First-principles data

DFT-PBE run on InGa3As4 (Cm) finished: E_f = -0.3 eV per atom
PET-OMAD-S+D3(BJ) (machine-learned potential) run on scandium niobium silicide ScNbSi2 (Pmn2_1, #31) finished: E_f = -0.9 eV per atom
rev-vdW-DF2 run on molybdenum rhenium sulfide Mo2ReS6 (Cm, #8) finished: E_f = -0.9 eV per atom
AM05 run on Y2Sc2InN5 (R-3m) (remark: doubtful: it includes the strain energy of another functional's geometry) finished: E_f = -1.4 eV per atom